Q: What does PBEsol give for LaRu2P2 [I4/mmm]?
A: The elastic constant C33 is 108.0 GPa, the elastic constant C44 is 65.25 GPa, the Poisson's ratio (Hill) is 0.247, the polycrystalline longitudinal sound velocity is 5.366 km s⁻¹, the speed of sound (shear waves, polycrystal) is 3.110 km s⁻¹ and the Θ_D (elastic) is 399.2 K.

Task: estimate the PBEsol result for tetragonal platinous sulfide.
Answer: elastic constant C33 329.1 GPa, elastic constant C44 28.49 GPa, Poisson's ratio (Hill) 0.395, polycrystalline longitudinal sound velocity 4.346 km s⁻¹, speed of sound (shear waves, polycrystal) 1.811 km s⁻¹ and Θ_D (elastic) 231.6 K

Q: What does PBEsol give for Nb2Mo3 [R-3m]?
A: The elastic constant C33 is 331.7 GPa, the elastic constant C44 is 115.0 GPa, the direction-averaged Drude plasma frequency is 7.449 eV, the bare in-plane plasma frequency ω_p,ab is 7.550 eV, the c-axis Drude plasma frequency is 7.242 eV and the bulk resistivity × MFP, directional mean is 7.190 10⁻¹⁶ Ω m².

Task: estimate the r²SCAN result for HfWNb2N4 [P-6m2].
Answer: elastic constant C33 606.0 GPa, elastic constant C44 155.3 GPa, Poisson's ratio (Hill) 0.264, polycrystalline longitudinal sound velocity 6.974 km s⁻¹, speed of sound (shear waves, polycrystal) 3.947 km s⁻¹ and Θ_D (elastic) 592.5 K